Simulation summary

According to r²SCAN, extra B atom at an interstitial site near the SiO2/Si3N4 interface (1.1 Å into the amorphous Si3N4 from interface 2, bonded to 1 N + 2 O at charge +3, bonded to 1 N + 1 O + 1 Si at charge -1) (remark: one site in one model; a metastable level in HSE06; the glass itself may hold the carrier; includes a wider rearrangement of the stack; not converged with the cell's size; the same calculation in HSE06 missed its lab check) has a Fermi level above the amorphous Si3N4 VBM at which charge states 0 and -1 have equal formation energy of 0.43 eV.